Simulation summary

Calculations on an In atom (bonded to 6 O; to 5 O without the defect; 3.44 Å from the defect) at an O vacancy holding two H (charge 0; as two H on metals; the missing O was bonded to 1 In and 2 Zn; nearest metals Zn at 2.0 Å, In at 2.1 Å, Zn at 2.3 Å, In at 3.4 Å and In at 3.4 Å) in non-crystalline In-Zn oxide of metal composition In:Zn = 2:1 with r2SCAN meta-GGA (remark: such values missed their lab check, which had only other elements; a learned potential made the glass) yield a quadrupole coupling C_Q of ¹¹⁵In of -260 MHz and a field-gradient asymmetry η of 0.49.